DFT results

Task: estimate the WC result for the (001) surface of SnGe2 in C2/m (8.2 Å film, hydrogen-capped).
Answer: ionization potential 4.12 eV

Task: estimate the PBEsol+D3(BJ) result for Ga₃Al₂NP₄(010) in Cm (3.7 Å slab).
Answer: ionization potential 5.81 eV

Task: estimate the HSE12s result for the (11-20) surface of KLaS2 in R-3m (6.4 Å film).
Answer: ionization potential 4.71 eV

Q: What does PBEsol+D3(BJ) give for the (11-20) surface of GaAl4AsSb4 in R3m (6.4 Å film)?
A: The ionization potential is 4.89 eV.

Q: What does LDA give for CaAg₂Se₂(112̄0) in P3̄m1 (6.4 Å slab)?
A: The ionization potential is 5.00 eV.

Q: What does r2SCAN give for OsTlO₃(112̄0) in R3̄ (10.9 Å slab)?
A: The ionization potential is 4.31 eV.

Q: What does PBEsol give for orthorhombic inverse perovskite Sr₃SiO(100) (14.1 Å slab)?
A: The ionization potential is 1.84 eV.

Q: What does HSE06 give for a neutral selenium vacancy (next to 3 Bi) in a sheet of BiAsSe₃ (supercell of 45 atoms)?
A: The ionization potential is 5.53 eV.

Task: estimate the r2SCAN+rVV10 result for HfVO₄(100) in C2/m (18.1 Å slab).
Answer: ionization potential 5.01 eV

Q: What does LDA give for Rb₂AuCuTe₂(100) in C2/m (8.0 Å slab)?
A: The ionization potential is 3.71 eV.

Task: estimate the r2SCAN result for Cd₃Hg₂S₂Te₃(010) in Cm (4.4 Å slab).
Answer: ionization potential 5.69 eV

Task: estimate the N12 result for Sc₂S₃(010) in C2/c (5.4 Å slab).
Answer: ionization potential 5.48 eV

Q: What does PBEsol give for Sr₂SiF₈(001) in C2/m (13.1 Å slab)?
A: The ionization potential is 6.32 eV.

Q: What does LDA give for a nanosheet of HfSnSe₄ in P2₁/m (1 layer thick)?
A: The ionization potential is 6.12 eV.

Q: What does HSEsol give for a neutral cadmium vacancy in a sheet of VCdI₄ (supercell of 36 atoms)?
A: The ionization potential is 6.11 eV.

Task: estimate the vdW-DF-cx result for the (010) surface of SrLaCuTe3 in P21/m (8.7 Å film).
Answer: ionization potential 4.74 eV

Task: estimate the r2SCAN+D3(BJ) result for a nanosheet of PoHgSe₂ in C2/m (4L).
Answer: ionization potential 5.15 eV

Q: What does PBEsol give for BeO(110) in F4̄3m (13.4 Å slab)?
A: The ionization potential is 7.27 eV.

Task: estimate the PBEsol result for the (100) surface of Li2BaAs2 in I4/mmm (13.5 Å film).
Answer: ionization potential 2.95 eV

Task: estimate the HSE06 result for NaAgIn₂Te₄(100) in I4̄2m (6.4 Å slab).
Answer: ionization potential 5.46 eV

Task: estimate the r2SCAN result for NiAs-type MgSe(112̄0) in P6₃/mmc (11.5 Å slab).
Answer: ionization potential 6.11 eV

Task: estimate the MVS result for orthorhombic LiInS₂(100) (10.3 Å slab).
Answer: ionization potential 6.34 eV

Task: estimate the WC result for BaRhTeO₆(112̄0) in P312 (10.5 Å slab).
Answer: ionization potential 5.62 eV

Q: What does PBEsol give for In₄GaP₃As₂(100) in Imm2 (4.1 Å slab)?
A: The ionization potential is 5.33 eV.